Formula & Symmetry & System & Theory & Remark & Substitution energy E_sub [eV] \\
\hline
Rh₇Sn & Fm3̄m & Sb atom occupying a Sn lattice site, substituted fraction x = 1/4 & DFT-r2SCAN & - & 0.13 \\
AgInSe2 & R-3m & Cu substituting for In, 1 in 7 & DFT-r2SCAN & - & 1.97 \\
Sr3MoO6 & R-3 & K substituting for Sr, 1 in 12 & DFT-r2SCAN & doubtful: the cell isn't fully relaxed & 4.54 \\
Ni₈N & Fm3̄m & Co atom occupying a Ni lattice site (13-fold site), substituted fraction x = 1/32 & PET-OMat-S (machine-learned potential) & - & 0.03 \\